First-principles data

With HSE06 with spin–orbit coupling, we obtain for free carriers (electrons) in monoclinic AuSb₂S₂ in P2₁/m, no. 11 a Seebeck coefficient S at T = 300 K and doping concentration 1e+18 cm⁻³ of 2 μV K⁻¹, a Seebeck coefficient S at T = 300 K and doping concentration 1e+19 cm⁻³ of 2 μV K⁻¹, a Seebeck coefficient S at T = 300 K and doping concentration 1e+20 cm⁻³ of 2 μV K⁻¹ and a Seebeck coefficient S at T = 300 K and doping concentration 1e+21 cm⁻³ of 2 μV K⁻¹. With r2SCAN with spin–orbit coupling, we obtain for free carriers (electrons) in monoclinic HfVO₄F in C2/m, no. 12 a (PF/τ)_max (300 K) of 6.0 ×10¹⁰ W/(m K² s), a (PF/τ)_max (600 K) of 12 ×10¹⁰ W/(m K² s) and a (PF/τ)_max (900 K) of 16 ×10¹⁰ W/(m K² s).